Task: estimate the HSE result for CaYCuSe2S in Cmcm.
Answer: calculated minimum direct band gap 2.29 eV and calculated fundamental gap including spin–orbit effects 1.83 eV